First-principles data

Crystal  Symmetry  Functional  Result
orthorhombic AlIrLa  #57  r2SCAN  electron occupation of the 3p subshell per aluminum atom 2.1; occupied Al 3p band center relative to the Fermi level -3.18 eV
monoclinic Np3AgTl2S8  #8  r2SCAN+rVV10  electron occupation of the 6s subshell per thallium atom 1.9; occupied Tl 6s band center relative to the valence band maximum -4.10 eV; electron occupation of the 6p subshell per thallium atom 0.9; electron occupation of the 4d subshell per silver atom 9.7; occupied Ag 4d band center relative to the valence band maximum -3.67 eV; electron occupation of the 6d subshell per neptunium atom 2.3
orthorhombic Au2Cs3  #62  r2SCAN  electron occupation of the 5p subshell per cesium atom 6.0; occupied Cs 5p band center relative to the Fermi level -10.78 eV; electron occupation of the 5d subshell per gold atom 9.9; occupied Au 5d band center relative to the Fermi level -4.19 eV
beta-ThSi2  -  r2SCAN  electron occupation of the 6d subshell per thorium atom 2.8; occupied Th 6d band center relative to the Fermi level -3.09 eV; electron occupation of the 5f subshell per thorium atom 0.6; occupied Th 5f band center relative to the Fermi level -1.42 eV; electron occupation of the 3p subshell per silicon atom 2.7; occupied Si 3p band center relative to the Fermi level -4.06 eV
La2PdGa3  P63/mmc  r2SCAN  electron occupation of the 4s subshell per gallium atom 1.1; occupied Ga 4s band center relative to the Fermi level -6.25 eV; electron occupation of the 4p subshell per gallium atom 2.0; occupied Ga 4p band center relative to the Fermi level -2.64 eV
monoclinic Rh4La3CaO12  #6  r2SCAN  electron occupation of the 5d subshell per lanthanum atom 1.1; occupied La 5d band center relative to the Fermi level -4.17 eV; electron occupation of the 4f subshell per lanthanum atom 0.2; occupied La 4f band center relative to the Fermi level -2.86 eV; electron occupation of the 4d subshell per rhodium atom 7.2; occupied Rh 4d band center relative to the Fermi level -2.82 eV
monoclinic Nb2TaCa3N6  #12  r2SCAN  electron occupation of the 5d subshell per tantalum atom 2.9; occupied Ta 5d band center relative to the Fermi level -4.91 eV; electron occupation of the 4d subshell per niobium atom 3.2; occupied Nb 4d band center relative to the Fermi level -4.31 eV; electron occupation of the 2p subshell per nitrogen atom 4.3; occupied N 2p band center relative to the Fermi level -4.48 eV
cubic Ag2YbGd  #225  r2SCAN  electron occupation of the 5d subshell per gadolinium atom 2.2; occupied Gd 5d band center relative to the Fermi level -1.85 eV; electron occupation of the 4f subshell per gadolinium atom 7.0; occupied Gd 4f band center relative to the Fermi level -5.91 eV; electron occupation of the 5d subshell per ytterbium atom 1.9; occupied Yb 5d band center relative to the Fermi level -2.30 eV
orthorhombic C5H7ClN2NiO4  #33  r2SCAN+rVV10  electron occupation of the 3d subshell per nickel atom 8.2; occupied Ni 3d band center relative to the valence band maximum -1.67 eV; electron occupation of the 2p subshell per carbon atom 2.2; occupied C 2p band center relative to the valence band maximum -5.99 eV; electron occupation of the 2p subshell per oxygen atom 4.9; occupied O 2p band center relative to the valence band maximum -4.37 eV
HfTaNiP  P21/m  r2SCAN  electron occupation of the 5d subshell per hafnium atom 3.2; occupied Hf 5d band center relative to the Fermi level -2.59 eV; electron occupation of the 5d subshell per tantalum atom 4.1; occupied Ta 5d band center relative to the Fermi level -2.55 eV; electron occupation of the 3d subshell per nickel atom 8.7; occupied Ni 3d band center relative to the Fermi level -2.65 eV
monoclinic FeCaO2I  #12  r2SCAN+U  electron occupation of the 3d subshell per iron atom 5.7; occupied Fe 3d band center relative to the valence band maximum -6.41 eV; electron occupation of the 2p subshell per oxygen atom 5.2; occupied O 2p band center relative to the valence band maximum -3.47 eV; electron occupation of the 5p subshell per iodine atom 5.7; occupied I 5p band center relative to the valence band maximum -1.52 eV
tetragonal ordered Pt3Ga0.5Al0.5  #123  r2SCAN  electron occupation of the 5d subshell per platinum atom 8.9; occupied Pt 5d band center relative to the Fermi level -3.53 eV; electron occupation of the 4s subshell per gallium atom 1.3; occupied Ga 4s band center relative to the Fermi level -6.56 eV; electron occupation of the 4p subshell per gallium atom 2.1; occupied Ga 4p band center relative to the Fermi level -4.91 eV
orthorhombic CdCsHSe2  #67  r2SCAN+rVV10  electron occupation of the 4p subshell per selenium atom 5.0; occupied Se 4p band center relative to the valence band maximum -1.64 eV
orthorhombic CuY2Ge  #38  r2SCAN  electron occupation of the 4p subshell per germanium atom 3.4; occupied Ge 4p band center relative to the Fermi level -2.29 eV
In(NO3)3  Cc  r2SCAN  electron occupation of the 2p subshell per oxygen atom 4.4; occupied O 2p band center relative to the valence band maximum -3.23 eV
La2Ni5Cu5  Pmmm  r2SCAN  electron occupation of the 5d subshell per lanthanum atom 2.5; occupied La 5d band center relative to the Fermi level -3.02 eV; electron occupation of the 4f subshell per lanthanum atom 0.2; occupied La 4f band center relative to the Fermi level -2.11 eV; electron occupation of the 3d subshell per nickel atom 8.9; occupied Ni 3d band center relative to the Fermi level -1.59 eV